Calculated properties

Task: estimate the RPBE//r2SCAN+rVV10 result for the etch reaction ZrO2(s) + 4 HCOOH(g) → Zr(HCOO)4(g) + 2 H2O(g) of periodic bulk crystal of ZrO2 (P21/c) (remark: only r2SCAN+rVV10 has a lab check's verdict).
Answer: overall reaction energy per atom removed 0.29 eV